First-principles data

CrTe2I (space group C2/m), neutral Vac_Cr, 24-atom cell; TASK (remark: doubtful); calculated E_LUMO − E_HOMO: 0.124 eV
Ca2SnO4 (calcium orthostannate) (space group Pbam), Cu_Ca, 1 in 8; PBEsol; calculated E_LUMO − E_HOMO: 0.860 eV
rhombohedral GST-427, Bi_Te (site 4 of 4), 1 in 28; LDA; calculated E_LUMO − E_HOMO: 0.000 eV
WMo3Se4Te4 (space group Pmm2), neutral W_Se (next to 2 Mo and 1 W), 24-atom cell; HSE06; calculated E_LUMO − E_HOMO: 0.000 eV